rhombohedral CrO(OH) (space group R3m) by r²SCAN+U+rVV10 => mean Bader basin volume V$_{Bader}$ of Cr 7.8 Å^3, mean Bader basin volume V$_{Bader}$ of O 12.7 Å^3, mean Bader basin volume V$_{Bader}$ of H 1.2 Å^3